Simulation summary

Compound & System & Method & Remark & Result \\
\hline
H_i in a-In-Hf-O (In:Hf = 5:1) & sample #2, 155 atoms & HISS + transition-state theory with r2SCAN prefactors & a learned potential made the glass; the activation energy is too high, to judge by measurements on In-Ga-Zn oxides & log10 diffusion coefficient (cm²/s) of the defect with charge +1 at T = 100 °C -18.2; log10 diffusion coefficient (cm²/s) of the defect with charge +1 at T = 200 °C -14.5; log10 diffusion coefficient (cm²/s) of the defect with charge +1 at T = 300 °C -12.1; log10 diffusion coefficient (cm²/s) of the defect with charge +1 at T = 400 °C -10.4 \\
hydrogen interstitial defect in amorphous In-Hf-Zn oxide of metal composition In:Hf:Zn = 3:1:2 & averaged across samples & HSE06 (relaxed in HSE06) + transition-state theory with r2SCAN prefactors & a learned potential made the glass; the activation energy is too high, to judge by measurements on In-Ga-Zn oxides & log10 diffusion coefficient (cm²/s) of the defect with charge +1 at T = 100 °C -18.6; log10 diffusion coefficient (cm²/s) of the defect with charge +1 at T = 200 °C -15.0; log10 diffusion coefficient (cm²/s) of the defect with charge +1 at T = 300 °C -12.7; log10 diffusion coefficient (cm²/s) of the defect with charge +1 at T = 400 °C -11.0 \\
hydrogen interstitial defect in amorphous In-Ga-Zn oxide of metal composition In:Ga:Zn = 1:1:4 & averaged across samples & DD-PBE0 + transition-state theory with r2SCAN prefactors & a learned potential made the glass; the activation energy is too high, to judge by measurements & log10 diffusion coefficient (cm²/s) of the defect with charge +1 at T = 100 °C -16.6; log10 diffusion coefficient (cm²/s) of the defect with charge +1 at T = 200 °C -13.3 \\
interstitial H in amorphous Ga2O3 & 180-atom sample no. 6 & r2SCAN + transition-state theory & a learned potential made the glass; the activation energy is too high, to judge by measurements & log₁₀(D / cm² s⁻¹) at 100 °C for E$_F$ = E$_{CBM}$, including trapping at q = -1 -22.5; log₁₀(D / cm² s⁻¹) at 200 °C for E$_F$ = E$_{CBM}$, including trapping at q = -1 -18.1; log₁₀(D / cm² s⁻¹) at 300 °C for E$_F$ = E$_{CBM}$, including trapping at q = -1 -15.2; log₁₀(D / cm² s⁻¹) at 400 °C for E$_F$ = E$_{CBM}$, including trapping at q = -1 -13.2 \\
H_i in a-Ga-Zn-O (Ga:Zn = 1:1) & sample #7, 162 atoms & HSE06 (relaxed in HSE06) + transition-state theory with r2SCAN prefactors & a learned potential made the glass; the activation energy is too high, to judge by measurements & log10 diffusion coefficient (cm²/s) of the defect with charge +1 at T = 100 °C -17.3; log10 diffusion coefficient (cm²/s) of the defect with charge +1 at T = 200 °C -14.1; log10 diffusion coefficient (cm²/s) of the defect with charge +1 at T = 300 °C -12.0; log10 diffusion coefficient (cm²/s) of the defect with charge +1 at T = 400 °C -10.5 \\
H_i in a-In-W-O (In:W = 5:1) & sample #3, 165 atoms & DD-PBE0 + transition-state theory with r2SCAN prefactors & a learned potential made the glass; the activation energy is too high, to judge by measurements on In-Ga-Zn oxides & log10 diffusion coefficient (cm²/s) of the defect with charge +1 at T = 100 °C -16.9; log10 diffusion coefficient (cm²/s) of the defect with charge +1 at T = 200 °C -13.6; log10 diffusion coefficient (cm²/s) of the defect with charge +1 at T = 300 °C -11.5; log10 diffusion coefficient (cm²/s) of the defect with charge +1 at T = 400 °C -10.1 \\
H_i in a-Sn-Zn-O (Sn:Zn = 1:1) & sample #1, 155 atoms & HSE06 + transition-state theory with r2SCAN prefactors & a learned potential made the glass; the activation energy is too high, to judge by measurements on In-Ga-Zn oxides & log10 diffusion coefficient (cm²/s) of the defect with charge +1 at T = 100 °C -20.0; log10 diffusion coefficient (cm²/s) of the defect with charge +1 at T = 200 °C -16.0; log10 diffusion coefficient (cm²/s) of the defect with charge +1 at T = 300 °C -13.4; log10 diffusion coefficient (cm²/s) of the defect with charge +1 at T = 400 °C -11.5 \\